{"compound": "monoclinic GaInSc4Y2N8", "space_group": "Pm", "method": "DFT-PBE", "remark": "doubtful: it includes the strain energy of another functional's geometry", "energy relative to the composition-weighted average of YSc2InN4 and YSc2GaN4 in their R3m forms [meV atom⁻¹]": 8.818}